formula	system	method	remark	E_seg vs. substitutional solute in bulk W (E_seg < 0: segregation favored) [eV]
Ag at the Σ3 (111)[1-10] symmetric tilt grain boundary in bcc W	substituting for W 2.9 Å from the boundary plane, one solute atom per 0.70 nm²	r²SCAN	this method missed its lab check	0.02